Computed values

| Formula | System | Theory | Remark | Ru 3d5/2 CLS relative to the substrate component [eV] | ΔBE_initial(Ru 3d5/2) vs. substrate peak [eV] | Final-state (screening) contribution to the Ru 3d5/2 binding energy shift from the substrate line [eV] |
|---|---|---|---|---|---|---|
| pristine RuAl(110) | surface Ru atom (bonded to H, 6 Al and 4 Ru, and to C of the adsorbate; level with the adsorbate-free surface's top heavy atom; one of 2 alike) beside intact adsorbed CoCp2, surface concentration Γ = 1.00 nm⁻² | r2SCAN ΔSCF on r2SCAN+rVV10 geometries | its lab check passed, but had no case like this; partly dissociated, with a bond stretched by over 18%; at best metastable, as a reacted form is lower | 0.31 | 0.34 | -0.03 |